DFT results

With PBE+D3, we obtain for chalcopyrite MgSiP2 (space group I-42d) a lattice parameter a of 5.710 angstrom and a unit-cell edge length c of 10.025 angstrom. Experiment gives it a = 5.718 Å (chalcopyrite, 298 K).